MoBr₄ (space group C2/m), neutral molybdenum monovacancy, 30-atom cell, Mo-rich / MACE-MPA-0 (machine-learned potential) (remark: doubtful: it includes the strain energy of another functional's geometry) / defect formation enthalpy ΔHf 3.11 eV
CsHSe (space group P1̄), neutral cesium monovacancy, 36-atom cell, from the pure elements / r2SCAN / defect formation enthalpy ΔHf 3.89 eV
TiCsO₆I (space group P312), neutral argon at an interstitial site, 27-atom cell, from the pure elements / r2SCAN / defect formation enthalpy ΔHf 0.74 eV
ordered Sn₀.₂₅Si₀.₇₅ (space group Pm), neutral silicon monovacancy (site 2 of 9), 24-atom cell, Si-rich / GAM (remark: doubtful: it includes the strain energy of another functional's geometry) / defect formation enthalpy ΔHf 0.67 eV
PbK₂SSe (space group P1̄), neutral sulfur antisite on the selenium site, 30-atom cell, from the pure elements / SevenNet-0+D3(BJ) (machine-learned potential) (remark: doubtful: it relaxed to a cell whose proportions differ from the given one's by over 8%) / defect formation enthalpy ΔHf -0.06 eV
V₂TiHf₂S₁₀ (space group P3̄m1), neutral sulfur monovacancy (site 2 of 5), 45-atom cell, from the pure elements / r2SCAN+rVV10 / defect formation enthalpy ΔHf 2.22 eV
RhMg₂Si (space group P6₃/mmc), neutral silicon monovacancy, 32-atom cell, from the pure elements / r2SCAN / defect formation enthalpy ΔHf 2.69 eV
SnHfCd₂O₆ (space group R3), neutral lithium at an interstitial site, 30-atom cell, from the pure elements / r2SCAN / defect formation enthalpy ΔHf 0.72 eV
AuMgF₅ (space group P1̄), neutral gold antisite on the magnesium site, 28-atom cell, from the pure elements / MACE-MPA-0 (machine-learned potential) / defect formation enthalpy ΔHf 8.28 eV
In₇As₅Sb₂ (space group Cm), neutral antimony monovacancy (site 1 of 2), 42-atom cell, from the pure elements / rev-vdW-DF2 (remark: doubtful: it includes the strain energy of another functional's geometry) / defect formation enthalpy ΔHf 0.83 eV
MgCaSr₁₄ (space group P4/mmm), neutral strontium monovacancy (site 5 of 5), 32-atom cell, from the pure elements / HSE06 (remark: doubtful: it includes the strain energy of another functional's geometry) / defect formation enthalpy ΔHf 0.95 eV
Zr6FeGa2 (space group P-62m), neutral Ga vacancy, 27-atom cell, from the pure elements / r2SCAN+rVV10 (remark: doubtful: it includes the strain energy of another functional's geometry) / defect formation enthalpy ΔHf 3.35 eV
Al₈AgNi₆Pt (space group Cmmm), neutral nickel monovacancy (site 1 of 3), 32-atom cell, from the pure elements / HSE06 (remark: doubtful: it includes the strain energy of another functional's geometry) / defect formation enthalpy ΔHf 1.19 eV
Pt₈LaSr₃ (space group Cm), neutral lanthanum antisite on the strontium site (next to 1 La, 12 Pt and 3 Sr), 36-atom cell, from the pure elements / r2SCAN+D3(BJ)+SOC (remark: doubtful: it includes the strain energy of another functional's geometry) / defect formation enthalpy ΔHf -0.68 eV
SrCuO6I (space group P312), neutral H interstitial, 27-atom cell, from the pure elements / PBEsol (remark: doubtful: two programs disagree under PBEsol) / defect formation enthalpy ΔHf -0.97 eV
Cu₂Ag (space group Fd3̄m), neutral copper antisite on the silver site, 48-atom cell, Cu-rich / PET-OMat-S (machine-learned potential) / defect formation enthalpy ΔHf 0.55 eV
In₈Te₃Se₄S (space group Pm), neutral sulfur antisite on the tellurium site (site 1 of 3), 32-atom cell, from the pure elements / r2SCAN+D3(BJ) / defect formation enthalpy ΔHf -0.58 eV
CuRh₂Si (space group P4/mmm), neutral rhodium antisite on the copper site, 32-atom cell, from the pure elements / SevenNet-l3i5 (machine-learned potential) / defect formation enthalpy ΔHf 1.34 eV
Pd₅Pt₅Fe₂ (space group C2/m), neutral palladium monovacancy (next to 2 Fe, 4 Pd and 6 Pt), 36-atom cell, from the pure elements / r2SCAN / defect formation enthalpy ΔHf 1.21 eV
RuNi2Al3 (space group P-3m1), neutral Al vacancy (next to 5 Ni and 3 Ru), 36-atom cell, from the pure elements / optB88-vdW (remark: doubtful: it includes the strain energy of another functional's geometry) / defect formation enthalpy ΔHf 2.22 eV
Pt₂Sn₂HfS₁₀ (space group P3m1), neutral sulfur antisite on the platinum site (site 2 of 2), 45-atom cell, from the pure elements / vdW-DF3-opt2 / defect formation enthalpy ΔHf 2.30 eV
PdCo₈ (space group I4/mmm), neutral cobalt monovacancy (next to 11 Co and 1 Pd), 27-atom cell, Pd-rich / PBEsol / defect formation enthalpy ΔHf 1.99 eV
YGe2TaO8 (space group I-4m2), neutral Ge vacancy (site 2 of 2), 36-atom cell, from the pure elements / LDA (remark: doubtful: it includes the strain energy of another functional's geometry) / defect formation enthalpy ΔHf 11.64 eV
YMg₅ (space group R32), neutral carbon at an interstitial site, 24-atom cell, Mg-rich / HSE06 (remark: doubtful: it includes the strain energy of another functional's geometry) / defect formation enthalpy ΔHf 0.68 eV